Task: estimate the LC-ωPBE-D3(BJ)/SMD//B3LYP-D4 result for the aqueous cleavage of the Si-O bond of Si(CH3)3-OSi(OH)3 (a cluster model of a silylated oxide or low-k film) by H2O2 (keeping its O-O bond) (3 added explicit waters, c(etchant) = 1 mol/L, along the associative path) (remark: this method missed its lab check; in ωB97M-V/SMD it lies below a neighboring minimum, so is no barrier from that side).
Answer: ΔG_TS1 vs. isolated reactants (Si–O bond making plus 2 H transfers, T = 25 °C) 137.6 kJ/mol and ΔG‡ of TS2 (Si–O scission with 2 H transfers, 25 °C) measured from the separated reactants 138.5 kJ/mol

Task: estimate the LC-ωPBE-D3(BJ)/SMD//B3LYP-D4 result for the Si-O acid hydrolysis step in wet etching of Al silicate with aqueous H3O⁺ (cluster model Si(OH)3-OAl(OH)2(H2O)) (3 added explicit waters, c(etchant) = 1 mol/L, along the associative path) (remark: this method missed its lab check; in ωB97M-V/SMD it lies below a neighboring minimum, so is no barrier from that side; includes the metal's uptake of water; the metal may hold too few waters; forms with a further bridge, which can be much lower, were left out).
Answer: ΔG_TS1 vs. isolated reactants (Si–O bond making plus 2 H transfers, T = 25 °C) 46.9 kJ/mol